{"compound": "CdTe (cadmium telluride)", "system": "vacant cadmium site adjacent to the hydrogen interstitial, lowest formation energy configuration for each q", "method": "hybrid DFT (HSE06)", "remark": "not checked against measurements", "(+1/-1) charge transition level above the VBM at -1.5% hydrostatic volume change [eV]": 0.246, "(+1/-1) charge transition level above the VBM at +1.5% hydrostatic volume change [eV]": 0.354, "ε(+1/-1) − E_VBM at -2% (001) biaxial strain, lowest-energy orientation [eV]": 0.257, "ε(+1/-1) − E_VBM at +2% (001) biaxial strain, lowest-energy orientation [eV]": 0.288, "(+1/-1) charge transition level above the VBM at -1% strain under uniaxial stress along [110], most favorable defect orientation [eV]": 0.267, "(+1/-1) charge transition level above the VBM at +1% strain under uniaxial stress along [110], most favorable defect orientation [eV]": 0.297}
{"compound": "the gas-phase dissociative electron attachment e⁻ + Sn(OEt)4 → Sn(OEt)3⁻ + OEt", "method": "PBE0-D3(BJ)//ωB97X-D3(BJ)", "remark": "not checked against measurements; a structure keeps a stray imaginary mode", "Eth (thermochemical, 0 K) [eV]": -0.07}